Calculated properties

Within r2SCAN on r2SCAN+rVV10 geometries, an unsupported 6-cation-layer (010) slab cleaved from ferroelectric o-Hf0.5Zr0.5O2 (Pca21) (polar axis c, Hf and Zr in alternate planes, 2×1 cell, bare, doped with 1 Sr for Hf and 1 O vacancy per 53 Å² cell, dopants in the outermost cation layer) (remark: the same calculation in r2SCAN+rVV10 missed its lab check; includes a lasting rearrangement of the host with the dopants in the middle; includes a rearrangement of a face with the dopants in the middle) is found to have a segregation energy from the film center, negative if favorable of -1.201 eV per Sr.

Within LDA on r2SCAN+rVV10 geometries, an unsupported 6-cation-layer (111) slab cleaved from ferroelectric o-ZrO2 (Pca21) (P along c, 1 × (+OH⁻ positive face, +H⁺ negative face), 1 Sr-for-Zr substitution and 1 V_O per 46 Å² surface cell, dopants in the first cation layer at the P-head face) (remark: the same calculation in r2SCAN+rVV10 missed its lab check; includes a lasting rearrangement of the host; the doped film is only metastable with the dopants in the middle) is found to have a segregation energy from the film center, negative if favorable of -2.937 eV per Sr.